Computed values

r2SCAN predicts that an O atom (bonded to 1 Ga and 2 Zn; 3.41 Å from the defect) at an O vacancy (charge +2; the missing O was bonded to 2 Ga and 2 Zn; nearest metals Zn at 2.1 Å, Ga at 2.3 Å, Ga at 2.4 Å, Zn at 2.4 Å and Ga at 2.9 Å) in a-InGaZnO$_{4}$ at a low density of 5.53 g/cm³ (remark: not checked against measurements; a learned potential made the glass; without the cell's charged background, about 0.2 eV higher per unit of positive charge; with the core hole its sign may differ) has an initial-state O 1s core-level binding energy shift relative to the O average in the defect-free film of 0.03 eV and an O 1s binding energy shift without final-state effects, relative to the same atom in the absence of the defect of 0.58 eV.